First-principles data

| compound | space group | case | method | volume per atom [Å^3/atom] |
|---|---|---|---|---|
| AgMgO6Se2 | C2/m, no. 12 | +1.2% uniaxial strain along [100] | HSE06 | 15.1 |